Simulation summary

orthorhombic Ru3TaTi2 (#65), (010)-oriented surface, slab thickness = 6.5 Å | WC | calculated E_g: 0.0 eV
tetragonal BeGeSb2 (#122), (110)-oriented surface, slab thickness = 8.2 Å | r2SCAN (remark: doubtful: the gap is so narrow that the bands may be crossed or inverted) | calculated E_g: 0.1 eV